Calculated properties

BeAl2O4 (I-42d) was studied in r2SCAN meta-GGA, where its density ρ equals 3.23 g/cm^3 and its atomisation energy per atom equals 6.33 eV atom⁻¹. Experimentally, BeAl2O4 (chrysoberyl, Pnma) has a density of 3.73 g/cm³ (alexandrite variety).

Within DFT (PBE), Li8MgGe (R-3m) is found to have a density ρ of 1.42 g/cm^3, an energy relative to competing phases of 23 meV/atom, an atomisation energy per atom of 1.96 eV atom⁻¹ and a density of states at the Fermi energy of 0.32 per eV per atom.

Within r2SCAN meta-GGA, Mg2MnP2 (Fdd2) is found to have a density ρ of 2.63 g/cm^3, an energy relative to competing phases of 92 meV/atom and an atomisation energy per atom of 3.33 eV atom⁻¹.

Within r²SCAN+rVV10, Cs3Tl2Cl5 (P-1) is found to have a density ρ of 5.15 g/cm^3, an energy relative to competing phases of 23 meV/atom and an atomisation energy per atom of 3.23 eV atom⁻¹.

Within r²SCAN+rVV10, La3(CN2)4I (P21/m) is found to have a density ρ of 4.58 g/cm^3 and an atomisation energy per atom of 6.23 eV atom⁻¹.

RbPdAuS2 (Fddd) (treated as non-magnetic) was studied in r²SCAN+rVV10, where its density ρ equals 6.13 g/cm^3 and its atomisation energy per atom equals 3.75 eV atom⁻¹.

Within r2SCAN meta-GGA, LaBiReO5 (C2/m) (treated as non-magnetic) is found to have a density ρ of 8.59 g/cm^3 and an atomisation energy per atom of 5.72 eV atom⁻¹.

ordered K0.5Li1.5S (P4/nmm) was studied in r²SCAN+rVV10, where its density ρ equals 1.89 g/cm^3, its energy relative to competing phases equals 11 meV/atom and its atomisation energy per atom equals 3.45 eV atom⁻¹.

Within r²SCAN+rVV10, RbLiSiP2 (Cccm) is found to have a density ρ of 2.67 g/cm^3 and an atomisation energy per atom of 3.54 eV atom⁻¹.

Cs3NiO2(CO3) (P-1) was studied in r²SCAN+U, where its density ρ equals 3.93 g/cm^3 and its energy relative to competing phases equals 42 meV/atom.

Within DFT (PBE), LiBaAlSb2 (P2/m) is found to have a density ρ of 4.53 g/cm^3 and an atomisation energy per atom of 3.14 eV atom⁻¹.

Within r2SCAN meta-GGA, Li9Mn4Ti3O16 (R3) is found to have a density ρ of 3.99 g/cm^3, an energy relative to competing phases of 34 meV/atom and an atomisation energy per atom of 5.23 eV atom⁻¹.